crystal; space group; system; functional; remark; result
gaseous Sn(OH)2; -; name: dihydroxotin; ωB97X-D3(BJ); -; "length of the shortest bond between central Sn and ligand O 1.964 Å; maximum centre-to-ligand Sn–O distance 1.985 Å; ∠O–Sn–O 92 deg"
the reaction Al(CH3)2BrCl* → Al(CH3)2Br* + Cl* on Al-terminated Al3Ti(110); -; -; harmonic transition-state theory on rev-vdW-DF2; "this method missed its lab check on barriers; an adsorbate has partly split; the path may rise further; only an estimate, as no saddle converged; further bonds break past the saddle"; log10(k_rev/s⁻¹) at 300 °C, per site at unit coverages 8.0
gas-phase dissociative ionization e⁻ + HfCp → Hf⁺ + Cp + 2 e⁻; -; -; CCSD(T)//ωB97X-D3(BJ); "not checked against measurements; spin-contaminated; an atom's spin-orbit lowering may be too small"; thermochemical onset at 0 K 10.80 eV
wurtzite BeO; P63mc; Ge on Be's site, charge +2, no free-carrier scattering, 1e20 defects/cm³, averaged over directions; PBEsol (partly with r2SCAN force constants) + T-matrix and Boltzmann transport; "the same calculation in r2SCAN missed its lab check on dopants that give free carriers; the defect's scattering is probably a little low"; κ_lat at 300 K with the defect modeled as a pure force-constant perturbation 236 W m⁻¹ K⁻¹
diamond cubic Si; Fd-3m, #227; Ge on a lattice site complexed with Zn on a lattice site, charge +1, spin 3/2, about C3v symmetry, nucleus: Zn with 3 Si at 2.44 to 2.45 Å and 1 Ge at 2.49 Å, part of the defect and with the most spin; HSE06; "the ground state is unsure; probably depends on the cell's size; sensitive to the k-mesh; the isotropic part lacks core polarization"; "isotropic hyperfine coupling constant of ⁶⁷Zn -20.0 MHz; b(⁶⁷Zn) (hyperfine convention A∥ = a + 2b) -0.10 MHz"
bare alpha-Al2O3 (0001); -; "Cl atom (in Cl3Hf; bonded to Hf, and to Al of the surface; Cl-Hf 2.67 Å, Cl-surface Al 2.30 Å) of the adsorbed product of the step HfCl4 → HfCl3* + Cl*, surface concentration Γ = 0.73 nm⁻²"; r2SCAN+rVV10; the product may have lower forms; vertical distance above the highest heavy atom of the adsorbate-free surface 2.4 Å
InGaZnO4 in the amorphous phase; -; "O atom (bonded to 2 In and 1 Ga; 3.93 Å from the defect) at interstitial H (charge -1; as H on metal; nearest metals Zn at 1.7 Å, In at 1.9 Å, Zn at 2.7 Å, In at 2.9 Å and Ga at 3.3 Å)"; LAK on r2SCAN geometries; "such values missed their lab check; a learned potential made the glass; usually not the lowest form at this charge; includes a lasting rearrangement of the glass"; ¹⁷O quadrupole coupling C_Q (eQV_zz/h) 5.38 MHz
Cl_O defect in a-Ga-Zn-O (Ga/Zn = 2/1); -; on a threefold-coordinated O site with Ga neighbors at 1.86, 1.92 and 2.02 Å in the pristine host; HSE06; "a learned potential made the glass; not checked against measurements; one site in one model"; "ΔE for filling V_O with ½Cl2 (q = 0 → +1, E_F = E_CBM, negative if favorable) -1.66 eV; ΔE for filling V_O with ½Cl2 (q = +2 → +1, E_F = E_CBM, negative if favorable) -2.05 eV"
Zn + In system (two neutral atoms in free space); -; lowest electronic state found, relative to the separated-atom limit; scalar-relativistic CCSD(T); not checked against measurements; "pair interaction energy at an interatomic distance of 2.4 Å 0.135 eV; pair interaction energy at an interatomic distance of 2.6 Å -0.094 eV"
SrAuCd; Pnma; r2SCAN structure, axes b < a < c; HSE06 + Boltzmann transport with a constant relaxation time; the same calculation in r2SCAN missed its lab check on Hall coefficients for a constant mean free path; "ordinary Hall coefficient for B ∥ a and ω_cτ ≪ 1 at 295 K (R_H < 0 for electrons) 5.00 ×10⁻¹⁰ m³/C; low-field Hall coefficient R_0 for H ∥ b at T = 295 K -2.92 ×10⁻¹⁰ m³/C; ordinary Hall coefficient R_0 in the low-field limit (T = 295 K, H ∥ c, negative for electrons) 0.545 ×10⁻¹⁰ m³/C; low-field ordinary Hall constant at 295 K, averaged over field directions (positive if hole-like) 0.875 ×10⁻¹⁰ m³/C"
Ba5Ga5Sn; P-6m2, #187; r2SCAN-relaxed structure; PBEsol; -; "ρλ along the a axis at constant λ 39.0 ×10⁻¹⁶ Ω m²; ρλ along the c axis at constant λ 35.1 ×10⁻¹⁶ Ω m²; resistivity × mean free path (constant MFP, based on direction-averaged conductivity) 37.6 ×10⁻¹⁶ Ω m²"
initially clean, siloxane-capped alpha-quartz SiO2(0001) after adsorption of 4.9 × 10¹⁴ HCl molecules/cm²; -; surface area of 1.44 nm² per cell; rev-vdW-DF2//r2SCAN+rVV10; a rebuilt layer, which a real surface needn't reach; vacuum potential energy step change from the unmodified surface, relative to the deep-slab potential -0.66 eV
gas-phase reaction Cr(CO)5(PMe3) → Cr(CO)4(PMe3) + CO; -; -; a collision-limit estimate on CCSD(T)//PBE0-D3(BJ); "not checked against measurements; the program warned about an electronic state"; "upper bound on log10(k∞/s⁻¹) at 200 °C -2.1; upper bound on log10(k∞/s⁻¹) at 300 °C 1.4; upper bound on log10(k∞/s⁻¹) at 400 °C 3.8"
metathesis reaction RhH(CO)4 + AlCl3 → RhCl(CO)4 + AlHCl2 in the gas phase; -; -; ωB97X-D3(BJ); -; "Rh–H bond distance (reacting bond, first reactant) 1.58 Å; MBO(Rh–H) for the reacting bond in the first reactant 0.78; Rh Hirshfeld charge (first reactant) 0.16 e; length of the aluminum–chlorine bond that reacts in the second reactant 2.07 Å; MBO(Al–Cl) for the reacting bond in the second reactant 1.27; aluminum partial charge in reactant 2 (Hirshfeld scheme) 0.54 e"
In-Ga-Zn oxide (amorphous, 2:2:1 metal atomic ratio); -; O atom (bonded to 2 In and 1 Ga at 1.84 to 2.16 Å), quenched structure 4, no defects; r²SCAN; "such values missed their lab check; a learned potential made the glass"; "¹⁷O quadrupole coupling C_Q (eQV_zz/h) 4.63 MHz; EFG tensor asymmetry 0.70"
adsorbate-free (111) surface of CoSi2 with Si/Co/Si as its top three atomic layers; -; Si atom (bonded to O and 3 C) of intact adsorbed SiMe3(OMe), surface concentration Γ = 0.91 nm⁻²; RPBE ΔSCF on r2SCAN+rVV10 geometries; "its lab check passed, but had no case like this; the hole is probably overscreened in this small cell"; "binding energy E_b of the silicon 2p3/2 level with respect to the Fermi energy after calibration to one experimental line 101.55 eV; XPS chemical shift of Si 2p3/2 from the substrate component 2.06 eV"
In dangling bond (backed by two P and one O) with added H near the interface of Al2O3 on In-terminated InP(001); -; 0.4 Å from interface 1 into the InP, whose upper (001) face is cation-terminated and abuts Al2O3; r²SCAN; "one site in one model; this method missed its lab check"; "indium-hydrogen bond length, charge state 0 1.724 Å; harmonic In–H stretching wavenumber in charge state 0 1790 cm⁻¹; anharmonic In–H stretch-mode frequency at charge state 0 1733 cm⁻¹; harmonic ν(In-D) at q = 0 1272 cm⁻¹; anharmonic In–D stretching-mode wavenumber (q = 0) 1243 cm⁻¹"
Pd + Cs system (two neutral atoms in free space); -; Φ = V/V_C, with V_C the bare-nucleus Coulomb repulsion, lowest electronic state found; scalar-relativistic r2SCAN; not checked against measurements; "screening function at r = 0.35 Å 0.0889; screening function at r = 0.4 Å 0.0706; screening function at r = 0.45 Å 0.0575; screening function at r = 0.5 Å 0.0474; screening function at r = 0.6 Å 0.0321; screening function at r = 0.7 Å 0.0217"
polar orthorhombic (Pca21) HfO2 with Ca on 3.12% of the cation sites and compensating vacancies on 1.56% of the O sites; -; (001) film at 0% biaxial strain, one quasi-random Hf31CaO63 cell, uniform polarization reversal through the tetragonal structure; r²SCAN; not checked against measurements; "switching barrier E_b 69.6 meV per formula unit; ΔE(reversed − initial), same dopant site occupancy 16.3 meV per formula unit; P_s along c (ΔP/2) 47.9 μC/cm2"
Al3Zr; I4/mmm; randomly placed Al atoms on Zr sites, D023 structure, 5.8 per 100 lattice sites, or 23% of the Zr sites, atoms at rest, averaged over directions; PBEsol + Kubo-Greenwood; not checked against measurements; "residual electrical resistivity 104 uOhm cm; ratio of residual resistivity ρ_0 to defect content 18 μΩ cm per % of sites"
single H trapped at an O vacancy in amorphous In–Zn–O with an In:Zn cation ratio of 1:1; -; -1 charge state, H–Zn bond lengths 1.59 Å and 1.78 Å, shortest H···O distance 2.58 Å; r²SCAN; "a learned potential made the glass; this method's wavenumbers just missed their lab check"; "frequency of the highest harmonic H mode 1649 cm⁻¹; Q_B(H) -0.44 e"
amorphous In-Zn-O with In:Zn = 1:3; -; In atom (bonded to 6 O at 2.13 to 2.32 Å), quenched structure 2, no defects; r2SCAN with semicore states; "such values missed their lab check, which had only other elements; a learned potential made the glass"; ¹¹⁵In C_Q 137 MHz
diamond-cubic Ge; Fd-3m, #227; N on a lattice site complexed with Si on a lattice site, total magnetic moment 0 μB for q = +1 and 1 μB for q = 0; HISS; such values missed their lab check; "energy released on relaxing charge state +1 from the equilibrium geometry of charge state 0 to its own 0.31 eV; Huang-Rhys parameter for charge state +1, from the relaxed geometry of charge state 0 16; effective mode energy in charge state +1, one-dimensional +1/0 configuration coordinate 19 meV; energy released on relaxing charge state 0 from the equilibrium geometry of charge state +1 to its own 0.45 eV; Huang-Rhys parameter for charge state 0, from the relaxed geometry of charge state +1 31; effective mode energy in charge state 0, one-dimensional +1/0 configuration coordinate 14 meV"
hydroxylated monoclinic HfO2(-111), with 2.3 terminal OH and 2.3 bridging OH per nm², then modified (OH replaced by Cl: 0.8 per nm²); -; recoil ejection of Cl from the surface, kick along the outward normal to the Cl atom, which has 3 Cl-Hf bonds to the surface and is outermost, 1.31 nm² cell at 0 K; r2SCAN molecular dynamics; "not checked against measurements; the fragment may still share charge with the slab where its flight was stopped"; "recoil energy threshold 6.10 eV; E_th(recoil)/E_removal(frozen atoms) 1.11"
ordered Hf0.5Zr0.5O2; Pc, #7; F substitutional on O complexed with H at an interstitial site, polar orthorhombic phase, Hf and Zr in alternate (001) planes, charge +1, spin 1/2, on the O site with 1 Hf and 2 Zr at a mean 2.11 Å, about C1 symmetry, nucleus: Hf with 7 O at 2.04 to 2.27 Å, 3.22 Å from the atom with the most spin; r2SCAN on HSE06 geometries; "hardly checked against measurements for such a metal; this charge is never the stable one; the isotropic part lacks core polarization"; "isotropic hyperfine coupling constant of ¹⁷⁷Hf -12.7 MHz; axial part (A∥ − A_iso)/2 of the ¹⁷⁷Hf hyperfine tensor 2.98 MHz"
OOH* → O2* + H* on Cu(111); -; -; rev-vdW-DF2; not checked against measurements; energy of reaction with all species adsorbed separately 0.50 eV
gas-phase reaction TiF4 + H2O2 → Ti(OOH)F3 + HF; -; -; ωB97M-V//ωB97X-D3(BJ); -; "Eckart tunneling correction factor for the highest transition state at 100 °C 1.2; Eckart tunneling correction factor for the highest transition state at 200 °C 1.1; Eckart tunneling correction factor for the highest transition state at 300 °C 1.1; Eckart tunneling correction factor for the highest transition state at 400 °C 1.1"
gaseous Hdmpd; -; name: 2,4-dimethyl-1,3-pentadiene; B2GP-PLYP-D3(BJ)//ωB97X-D3(BJ); -; "vertical ionization energy 8.38 eV; IP_ad 7.87 eV"
hexagonal CdSe; -; Ge substitutional on Se; r2SCAN+rVV10 with HSE06 band edges; "spin-orbit coupling matters here, and is left out; may be too deep"; "transition level (0/2+) above E_v 0.71 eV; transition level (0/2+) below E_c 0.88 eV"
3-atom Ti cluster on clean beta-phase Mo2N(001); -; lowest-energy geometry found, no chemical reaction with the support; RPBE; the same calculation in r2SCAN+rVV10 missed its lab check; "binding energy per atom relative to isolated adatoms (positive = bound) 0.47 eV; energy per atom above the bulk-metal reference 0.50 eV; average binding energy per atom of the supported cluster, free-atom reference (positive = bound) 4.31 eV"
the gas-phase dissociative electron attachment e⁻ + GeCl2(OH) → GeCl2 + OH⁻; -; -; CCSD(T)//ωB97X-D3(BJ); not checked against measurements; thermochemical onset at 0 K 0.44 eV
free-standing (110) film of 3 cation layers cut from zinc blende (F-43m) AlN; -; clean slab, indexed to a 4.4 × 4.4 × 4.4 Å bulk cell; one-shot HSE06 on r2SCAN+rVV10 orbitals and geometries; "not checked against measurements; the k-mesh can miss a band edge"; "two-surface average ionization energy (IE) 5.94 eV; E_vac − E_CBM averaged over both faces 3.16 eV; calculated bandgap energy (counting any surface states) 2.78 eV"